CH₃F on Al/Rh-terminated RhAl(110) was studied in RPBE//rev-vdW-DF2 (remark: the same calculation in rev-vdW-DF2 missed its lab check), where its binding energy to the surface (negative if bound) equals 0.12 eV and its formation energy (gas-phase references: CH₄, HF, H₂) equals 1.33 eV.
Within optB88-vdW//rev-vdW-DF2, the BHOH* fragmentation step giving BH* + OH* on an Mo(321) slab (remark: not checked against measurements) is found to have a reaction energy E_rxn, non-interacting separate adsorbates of -0.62 eV.
the gas-phase reaction NbMeCl4 → NbCl4 + Me was studied in ωB97M(2)//PBE0-D3(BJ) (remark: not checked against measurements), where its reaction enthalpy for bond cleavage at 298 K equals 167.9 kJ/mol.
A P atom (bonded to 3 H, and to Al of the surface) of intact adsorbed PH3 on a-Al₂O₃ with OH coverage of 7.2 nm⁻² (surface coverage 0.90 nm⁻²) was studied in PBEsol ΔSCF on r²SCAN+rVV10 geometries (remark: its lab check passed, but had no case like this; one small patch, and a learned potential made the glass; the surface is metastable, as it has a lower form), where its E_B(P 2p3/2) (adsorbate-free surface E_vac = 0, calibrated to one experimental line) equals 137.01 eV.
LaMg2Ni in Cmcm (r2SCAN structure, axes a < c < b) was studied in r²SCAN+SOC, where its ballistic conductance per unit area across the (001) plane equals 0.340 ×10¹⁵ S/m², its ballistic conductance per unit area across the (100) plane equals 0.482 ×10¹⁵ S/m², its ballistic conductance per unit area across the (010) plane equals 0.245 ×10¹⁵ S/m², its ballistic conductance per unit area across the (110) plane equals 0.456 ×10¹⁵ S/m², its ballistic conductance per unit area across the (101) plane equals 0.458 ×10¹⁵ S/m² and its ballistic conductance per unit area across the (011) plane equals 0.315 ×10¹⁵ S/m².
B on Zr's site in ZrO2 in P42/nmc (with the pure elements as reservoirs) was studied in HSE (remark: a hybrid suits this metal reservoir poorly; not checked against measurements), where its defect formation energy E^f for a mid-gap Fermi level equals 5.77 eV, its defect charge state q (E_F at midgap) equals -1 e, its defect formation energy at the valence band maximum (q = +3) equals 1.71 eV and its defect formation energy at the valence band maximum (q = -1) equals 8.64 eV.
B1 lutetium monosulfide was studied in r²SCAN (remark: not checked against measurements), where its ballistic conductance per unit area across the (001) plane equals 0.741 ×10¹⁵ S/m², its ballistic conductance per unit area across the (110) plane equals 0.815 ×10¹⁵ S/m², its ballistic conductance per unit area across the (111) plane equals 0.843 ×10¹⁵ S/m² and its orientation-averaged ballistic conductance per unit area equals 0.803 ×10¹⁵ S/m².
The ligand transfer F* + SiCl2(CH3)2 → Cl* + SiFCl(CH3)2, which hands Cl to a top Ga atom (originally bonded to 5 F) on 5-fold site on the GaF₃(011̄2) surface (simulation cell with a 2.01 nm² cross-section parallel to the surface) was studied in r²SCAN+rVV10, where its Cl-Ga separation at the saddle point (bond formed in the reaction) equals 2.36 Å, its Si-F separation at the saddle point (bond formed in the reaction) equals 2.26 Å, its r(Si-Cl) at the TS, bond broken equals 2.29 Å and its ω_imag at the TS, lower bound on its absolute value equals 83 cm-1.
Within HISS, substitutional Cl at the O site in a-InGaZnO with In:Ga:Zn = 3:1:1 (O site, d(In–O) = 2.06, 2.06, 2.17 Å in the defect-free cell) (remark: a learned potential made the glass; not checked against measurements; one site in one model) is found to have an energy of reaction of ½Cl₂ with the oxygen vacancy of charge 0 to give a filled site of charge +1 (Fermi level at the bottom of the conduction band, negative if energetically favourable) of -1.74 eV and an energy of reaction of ½Cl₂ with the oxygen vacancy of charge +2 to give a filled site of charge +1 (Fermi level at the bottom of the conduction band, negative if energetically favourable) of -2.82 eV.
Within r²SCAN+rVV10//rev-vdW-DF2, the H-transfer step from adsorbed N₂H₄ to the Cu(111) surface, N₂H₄* → NH₂NH* + H* (remark: the same calculation in rev-vdW-DF2 missed its lab check) is found to have an activation energy (E_a) relative to the adsorbed reactant state of 1.21 eV and a TS energy vs. gas-phase reactant of 0.23 eV.
Within HSE, a Ruᵢ center in baddeleyite-type hafnium oxide (charge +1, spin 1/2, about Ci symmetry, nucleus: Hf with 7 O at 2.03 to 2.28 Å, 3.3 Å from the atom with the most spin, mean of 2 alike) (remark: hardly checked against measurements for such a metal; the isotropic part lacks core polarization) is found to have a smallest-magnitude principal value of the ¹⁷⁷Hf hyperfine tensor of -1.08 MHz, a principal component of A(¹⁷⁷Hf) with the second-largest magnitude of -1.22 MHz and a principal component of A(¹⁷⁷Hf) with the largest absolute value of -1.37 MHz.
The reaction [C4H9O3P]H* + Ru(EtCp)(dmpd) → [C4H9O3P]Ru(EtCp)* + Hdmpd (Ru(EtCp)(dmpd) = (2,4-dimethylpentadienyl)(ethylcyclopentadienyl)ruthenium) at a full inhibitor layer of butylphosphonic acid (bound by BuPO3H2 + OH* → PC4H10O3* + H2O; 3.4 per nm²) on amorphous SiO₂ with 4.1×10¹⁴ OH/cm² (supercell area 1.45 nm², p_gas = 10 Pa) was studied in transition-state theory on ωB97M-V//r²SCAN+rVV10 (remark: not checked against measurements; a higher saddle may lie on the way; an unconfirmed saddle; one patch of a glass that a learned potential made; the slab has a lower form; with estimated vibrations), where its E_a(from adsorbed state, 250 °C) in the Arrhenius rate law equals 1.52 eV, its common logarithm of the forward reaction rate coefficient (per second, from the adsorbed state) at 250 °C equals -0.4, its log10 of the reverse rate constant in s⁻¹ at 250 °C equals 0.7 and its log10 of the site-normalised forward rate (s⁻¹) at 250 °C, reverse step neglected equals -7.9.
Within r²SCAN+rVV10//rev-vdW-DF2, H-H bond scission in adsorbed H₂ to give 2 H* on Ir(111) precovered by 6.8 I nm⁻² (1.03 nm² of surface per periodic cell) (remark: not checked against measurements; an adsorbed state may be short-lived) is found to have a reaction energy E_rxn, non-interacting separate adsorbates of -0.13 eV.
The ligand transfer F* + In(CH3)3 → CH3* + InF(CH3)2, which hands CH3 to a top Zn atom (originally bonded to 4 F and 1 O) on fluorinated (101̄0)-oriented wurtzite ZnO, fluorine areal density 11.9×10¹⁴ cm⁻² (simulation cell with a 1.34 nm² cross-section parallel to the surface) was studied in transition-state theory on r²SCAN+rVV10 (remark: this method missed its lab check on barriers; a higher saddle may lie on the way; the barrier may be largely the molecule's release from another site; the products lie above the transition state; the surface is metastable, as it has a lower form), where its log10 k (k in s⁻¹) at 150 °C, starting from the adsorbed state equals 9.0, its log10 k (k in s⁻¹) at 250 °C, starting from the adsorbed state equals 9.8 and its log10 k (k in s⁻¹) at 350 °C, starting from the adsorbed state equals 10.3.
Within HSE06 ΔSCF on r²SCAN geometries, a Zn atom (neighbours O at 1.91, 1.91 and 1.99 Å; nearest metal Zn at 2.91 Å; 3.92 Å from the defect) at an O vacancy (charge +2; the missing O was bonded to 2 In, 1 Ga and 1 Zn; nearest metals In at 1.9 Å, Zn at 2.0 Å, Ga at 2.4 Å, In at 2.6 Å and Zn at 3.2 Å) in amorphous indium gallium zinc oxide with an atomic ratio of In:Ga:Zn = 1:1:4 (remark: not checked against measurements; a learned potential made the glass; without the cell's charged background, about 0.2 eV higher per unit of positive charge) is found to have a Zn 2p core-level shift (CLS) from the mean Zn binding energy in the pristine film of 0.79 eV.
A Cu_Ga center in hexagonal gallium nitride (total magnetic moment 2 μB for q = 0 and 1 μB for q = -1) was studied in HISS (remark: the carrier changes its orbital on the way; such barriers missed their lab check, and real ones can be far lower), where its ΔE_b for electron capture, q = 0 (classical, from potential energy curves along the configuration coordinate) equals 1.59 eV, its Marcus activation energy for electron capture by the defect in charge state 0 equals 2.16 eV and its Marcus hole-capture barrier, q = -1 equals 0.09 eV.